{"compound": "AuGeAs2", "space_group": "C2/m, #12", "method": "DFT-r2SCAN", "shortest bond length from Ge to its first coordination sphere [Å]": 2.766, "longest center-to-vertex distance in the Ge coordination polyhedron [Å]": 2.788}
{"compound": "Li2SnGeSe3S", "space_group": "Cm, #8", "method": "DFT-r2SCAN", "shortest bond length from Ge to its first coordination sphere [Å]": 2.249, "longest center-to-vertex distance in the Ge coordination polyhedron [Å]": 2.377}
{"compound": "Ag2GeS3", "space_group": "Cc, #9", "method": "DFT-HSE06", "shortest bond length from Ge to its first coordination sphere [Å]": 2.170, "longest center-to-vertex distance in the Ge coordination polyhedron [Å]": 2.334}
{"compound": "Ge2SSe3", "space_group": "Cm", "method": "r²SCAN+D3(BJ)", "shortest bond length from Ge to its first coordination sphere [Å]": 2.239, "longest center-to-vertex distance in the Ge coordination polyhedron [Å]": 2.366}
{"compound": "SnGe3C2", "space_group": "Cm, #8", "method": "DFT-r2SCAN", "shortest bond length from Ge to its first coordination sphere [Å]": 2.025, "longest center-to-vertex distance in the Ge coordination polyhedron [Å]": 2.068}
{"compound": "Zr2PbGeS6Se2", "space_group": "Cm, #8", "method": "r²SCAN+D3(BJ)", "shortest bond length from Ge to its first coordination sphere [Å]": 2.374, "longest center-to-vertex distance in the Ge coordination polyhedron [Å]": 2.485}
{"compound": "SnGeSi6", "space_group": "Pm, #6", "method": "DFT-r2SCAN", "shortest bond length from Ge to its first coordination sphere [Å]": 2.415, "longest center-to-vertex distance in the Ge coordination polyhedron [Å]": 2.613}
{"compound": "CuAgGeS2Te", "space_group": "Cm, #8", "method": "DFT-r2SCAN", "shortest bond length from Ge to its first coordination sphere [Å]": 2.211, "longest center-to-vertex distance in the Ge coordination polyhedron [Å]": 2.240}